Computed values

In4GeS3 (space group I4/mmm, no. 139)
functional: BEEF-vdW
remark: doubtful: it includes the strain energy of another functional's geometry
formation energy: -0.33 eV/atom

Fe2CoRu5Ga8 (space group I4/mmm)
functional: MACE-MPA-0 (machine-learned potential)
formation energy: -0.24 eV/atom